compound	space group	system	functional	result
PtTe₂ (platinum ditelluride)	Pnnm, no. 58	-	optPBE-vdW	DOS near E_F (about ±0.2 eV) 0.689 states/eV per atom
NaScS₂ (sodium scandium sulfide)	P3̄m1, no. 164	-	rev-vdW-DF2	atomic volume 20.2 A^3/atom
BaSb2O6	P4/mmm	-	GGA-PBEsol	DOS near E_F (about ±0.2 eV) 0.241 states/eV per atom
InAl₂P₃ (indium aluminum phosphide)	I4̄m2, no. 119	under uniaxial strain of +1% in the [001] direction	r²SCAN	lowest Γ-point phonon frequency excluding acoustic modes (imaginary reported as negative) 91.96 cm⁻¹; orientation-averaged phonon thermal conductivity at 300 K 34.81 W/(m K); phonon thermal conductivity κ_ph in the plane normal to c at 300 K 40.73 W/(m K); average lattice thermal conductivity of the isotopically pure crystal at 300 K 34.89 W/(m K)